Q: What does HSE06 give for dangling bond on a silicon atom with two Si and one O nearest neighbors, in the vicinity of the Al₂O₃/Si(001) interface (depth 0.6 Å in the Si, upper (001) face against Al₂O₃, interface 1) (remark: one site in one model; this method failed its lab check)?
A: The +1/0 trap level above the silicon valence band edge is 0.58 eV, the E_C − E_t (+1/0, Si) is 0.55 eV, the Fermi level above the amorphous Al₂O₃ VBM at which charge states +1 and 0 have equal formation energy is 2.77 eV, the (+1/0) charge transition level below the CBM of amorphous Al₂O₃ is 2.67 eV, the 0/-1 trap level above the silicon valence band edge is 0.94 eV and the E_C − E_t (0/-1, Si) is 0.18 eV.

Q: What does HSE06 give for interstitial hydrogen near the Si₃N₄/Si(001) heterointerface (0.5 Å deep in the Si from interface 1, bonds to 1 N at charge +1 vs. 2 Si at charge -1) (remark: one site in one model; a metastable level; the H stays a proton, with its electrons on the stack's own atoms; this method missed its lab check)?
A: The 0/-1 trap level above the silicon valence band edge is 0.75 eV, the E_C − E_t (0/-1, Si) is 0.38 eV, the Fermi level above the amorphous Si₃N₄ VBM at which charge states 0 and -1 have equal formation energy is 2.26 eV and the (0/-1) charge transition level below the CBM of amorphous Si₃N₄ is 2.19 eV.

Task: estimate the TASK result for a Si dangling bond (backed by three Si, a centre of the Pb family) with B in place of the Si near the interface of SiO₂ on Si(001), model 3 (depth in Si = 0.9 Å, relative to interface 1) (remark: one site in one model; the same calculation in HSE06 missed its lab check).
Answer: 0/-1 trap level above the silicon valence band edge 0.89 eV

Task: estimate the HISS result for oxygen vacancy near the Si₄O₅N₂/Si(001) interface (within a-Si₄O₅N₂, 3.4 Å beyond interface 2, first shell of 2 Si) (remark: one site in one model; one charge is only metastable; the same calculation in HSE06 missed its lab check).
Answer: +2/0 trap level above the silicon valence band edge -0.34 eV and +1/0 trap level above the silicon valence band edge -0.92 eV

Q: What does HISS give for nitrogen vacancy near the Si₂N₂O/Si(001) interface (0.4 Å from interface 2 into the Si, bonded to 3 Si atoms) (remark: one site in one model; one charge is only metastable; the carrier is trapped on other atoms nearby; the same calculation in HSE06 missed its lab check)?
A: The +3/+2 trap level above the silicon valence band edge is -0.69 eV and the +2/+1 trap level above the silicon valence band edge is -0.16 eV.

Q: What does r2SCAN give for an O vacancy near the interface of a HfO₂ and SiO₂ bilayer on Si(001), HfO₂ outermost (2.2 Å inside the a-SiO₂ layer, measured from interface 4 at the lower Si (001) face, site with 2 Si neighbours) (remark: one site in one model; one charge is only metastable; a nearby site is lower; a lower state of another sort isn't counted; the same calculation in HSE06 missed its lab check)?
A: The +2/+1 trap level above the silicon valence band edge is -0.98 eV.

Task: estimate the HISS result for interstitial H near the interfaces of the Si(001)/SiO₂/Hf₀.₅Zr₀.₅O₂ stack (2.8 Å into the amorphous SiO2 from interface 3, the second interface of SiO2 with Hf0.5Zr0.5O2, bonded to 1 O at charge +1, bonded to 1 Hf at charge -1) (remark: one site in one model; the same calculation in HSE06 missed its lab check).
Answer: +1/-1 trap level above the silicon valence band edge 0.89 eV

Q: What does HISS give for a Si DB with three Si nearest neighbours near the interface of Si(001)/SiO₂/ZrO₂ (0.7 Å from the bottom SiO₂/Si(001) interface (interface 4), on the Si side) (remark: one site in one model; the same calculation in HSE06 failed its lab check)?
A: The +1/0 trap level above the silicon valence band edge is 0.02 eV and the 0/-1 trap level above the silicon valence band edge is 1.12 eV.